First-principles data

a dielectric-dependent hybrid + spin-orbit coupling predicts that the junction between β-Al0.25In0.25Ga1.5O3 and β-(AlxGa1−x)2O3 (x = 0.375), pseudomorphic on β-Ga2O3(010) (remark: this method failed a lab check: barrier for holes) has a valence band lineup (first layer measured from the second layer) of 0.008 eV.